formula  symmetry  functional  g(EF) [per eV per atom]
TiNiGe  Pnma  r2SCAN  0.12
Y2RuAuC  P4/mmm  r2SCAN  0.45
Ca5Pt2Au2  Cmce  r2SCAN  0.47
Cu2GeSe4  I-42m  r2SCAN  0.80
CuRuO4  Pnc2  r2SCAN+U  0.37
CaSc2Ga6  Immm  r2SCAN  0.23
V2NiPd9  P4/mmm  r2SCAN  1.12
V6NiSb  Pm-3  r2SCAN  0.81